Computed values

r2SCAN predicts that Ba2 Ge1 Pt6 Zn1 [C2/m] has a number of 4s electrons per germanium atom in filled states of 1.5, a Ge 4s-band center vs. EF (occupied states) of -9.37 eV, a number of 4p electrons per germanium atom in filled states of 3.0 and a Ge 4p-band center vs. EF (occupied states) of -3.81 eV.
r2SCAN+rVV10 predicts that Bi2 La2 Sr1 [P4/mbm] has a number of 5d electrons per lanthanum atom in filled states of 2.2, a La 5d-band center vs. EF (occupied states) of -1.82 eV, a number of 4f electrons per lanthanum atom in filled states of 0.2, a La 4f-band center vs. EF (occupied states) of -1.42 eV, a number of 6s electrons per bismuth atom in filled states of 1.6 and a Bi 6s-band center vs. EF (occupied states) of -10.74 eV.
r2SCAN predicts that Ce1 Ru3 Sc3 [R3m] has a number of 5d electrons per cerium atom in filled states of 2.9, a Ce 5d-band center vs. EF (occupied states) of -2.77 eV, a number of 4f electrons per cerium atom in filled states of 1.1, a Ce 4f-band center vs. EF (occupied states) of -1.65 eV, a number of 3d electrons per scandium atom in filled states of 1.7 and a Sc 3d-band center vs. EF (occupied states) of -2.03 eV.
r2SCAN+rVV10 gives Ba2 Ga1 La1 Se5 [Cmc21] a number of 5p electrons per barium atom in filled states of 6.0, a centroid of the occupied Ba 5p PDOS (E_VBM = 0) of -12.09 eV, a number of 5d electrons per lanthanum atom in filled states of 1.8, a number of 4f electrons per lanthanum atom in filled states of 0.2, a centroid of the occupied La 4f PDOS (E_VBM = 0) of -0.86 eV and a number of 4s electrons per gallium atom in filled states of 1.1.
r2SCAN+rVV10 gives Cs4 Sb2 Se5 [Cm] a number of 5p electrons per cesium atom in filled states of 6.0, a centroid of the occupied Cs 5p PDOS (E_VBM = 0) of -8.07 eV, a number of 5s electrons per antimony atom in filled states of 1.7, a centroid of the occupied Sb 5s PDOS (E_VBM = 0) of -8.51 eV, a number of 5p electrons per antimony atom in filled states of 2.7 and a number of 4p electrons per selenium atom in filled states of 4.9.
r2SCAN gives Cs1 O8 Rh1 Se2 [P-3] a number of 5p electrons per cesium atom in filled states of 6.0, a centroid of the occupied Cs 5p PDOS (E_VBM = 0) of -6.61 eV, a number of 4d electrons per rhodium atom in filled states of 7.2, a centroid of the occupied Rh 4d PDOS (E_VBM = 0) of -2.06 eV, a number of 4p electrons per selenium atom in filled states of 1.4 and a centroid of the occupied Se 4p PDOS (E_VBM = 0) of -6.71 eV.
r2SCAN gives Mn2 Ta1 [Fd-3m] a number of 5d electrons per tantalum atom in filled states of 4.1, a Ta 5d-band center vs. EF (occupied states) of -2.39 eV, a number of 3d electrons per manganese atom in filled states of 5.8 and a Mn 3d-band center vs. EF (occupied states) of -2.39 eV.
r2SCAN gives Nd2 Sn1 Zn5 [Cmcm] a number of 5p electrons per tin atom in filled states of 3.5 and a Sn 5p-band center vs. EF (occupied states) of -2.21 eV.